Calculated properties

Task: estimate the r2SCAN result for VPd<sub>12</sub>Te<sub>3</sub> in P4/mmm.
Answer: atomic volume 16 Å³ per atom

Q: What does r2SCAN give for VSn<sub>2</sub> in Fddd?
A: The V 3d PDOS per atom integrated over occupied states is 4.0, the vanadium 3d band centre (filled states only, Fermi level at zero) is -1.60 eV, the Sn 5s PDOS per atom integrated over occupied states is 1.5, the tin 5s band centre (filled states only, Fermi level at zero) is -7.20 eV, the Sn 5p PDOS per atom integrated over occupied states is 2.6 and the tin 5p band centre (filled states only, Fermi level at zero) is -3.24 eV.

Q: What does HSE06 give for Cs3Sc2USe6 in C2/m, No. 12?
A: The calculated electronic band gap is 1.0 eV.

Task: estimate the r2SCAN result for Cs<sub>2</sub>PbCdO<sub>4</sub> in I-4.
Answer: m*<sub>DOS</sub> (electrons) 0.42 mₑ, N<sub>C</sub> (300 K) 6.7e+18 per cm³, ΔE to next CB 3.82 eV, hole eff. mass 2.4 mₑ, DOS effective mass m*<sub>DOS</sub> (holes) 2.2 mₑ and effective density of states at the valence band edge at 300 K 8.4e+19 per cm³